Computed values

With optB88-vdW//rev-vdW-DF2, we obtain for the reaction Ru(C2H5)Cp(CO)2* → Ru(cyclo[CCHCHCHCH])(C2H5)(CO)2* + H* on Ru(10-15) precovered with 1.8 (Cp) per nm² (surface cell area 1.69 nm²) (remark: the same calculation in rev-vdW-DF2 missed its lab check on clean surfaces' barriers; it binds differently on the clean surface) an energy of the transition state less that on the clean surface, both relative to the gas of 0.17 eV.
Calculations on (CH3)3CNH2* dissociation to CH3C(CH2)(CH3)NH2* and H* on Ir(111) with 1.9 preadsorbed methylcyclopentadienyl groups per nm² (surface cell area 1.61 nm²) with optB88-vdW//rev-vdW-DF2 (remark: the same calculation in rev-vdW-DF2 missed its lab check on clean surfaces' barriers; the clean surface's cell may differ in width) yield an energy of the transition state less that on the clean surface, both relative to the gas of 0.45 eV.
With optB88-vdW//rev-vdW-DF2, we obtain for the reaction MoO2(acac)2* + O* → MoO2(CH3C(O)CC(CH3)O)(acac)* + OH* on Mo(110) precovered with 4.6 O per nm² (1.75 nm² cell, acac: acetylacetonate) (remark: the same calculation in rev-vdW-DF2 missed its lab check on clean surfaces' barriers; the clean surface's cell may differ in width) an energy of the transition state less that on the clean surface, both relative to the gas of 0.83 eV.
Calculations on the reaction Rh(C2H4)2(Cp)* → Rh(C2H4)2* + (Cp)* on Rh(111) precovered with 3.8 NH per nm² (surface cell area 1.57 nm²) with optB88-vdW//rev-vdW-DF2 (remark: the same calculation in rev-vdW-DF2 missed its lab check on clean surfaces' barriers; the clean surface's value is doubtful; only an estimate, as no saddle converged) yield an energy of the transition state less that on the clean surface, both relative to the gas of 0.85 eV.
With r2SCAN+rVV10//rev-vdW-DF2, we obtain for Si3H8(ad) → SiH3SiH2SiH2(ad) + H(ad) on Co/Si-terminated CoSi(100) precovered with 8.5 × 10¹⁴ Cl atoms/cm² (surface cell area 1.17 nm²) (remark: the same calculation in rev-vdW-DF2 missed its lab check on clean surfaces' barriers; the surface itself rearranges; the layer rearranges into a higher form than its reference, and a lower one may exist; the slab's lower magnetic state isn't used; it binds differently on the clean surface; the clean surface's value is doubtful) an energy of the transition state less that on the clean surface, both relative to the gas of 4.15 eV.